- BaSrTa2N2O4 (I4mm): DFT (r2SCAN) average volume per atom 14 Å^3/atom
- Tl₂BaSn₂Te₄ (C2/m, No. 12), uniaxial [010] strain of +3%: hybrid DFT (HSE06) theoretical E_gap 0.9 eV
- Ba2Ta2O7 (Cmcm), at 20 GPa: HISS+SOC theoretical minimum direct band gap 4.015 eV
- TiGe3C4 (R3m): DFT (r2SCAN) hole conductivity effective mass (directional harmonic mean) 0.499 m₀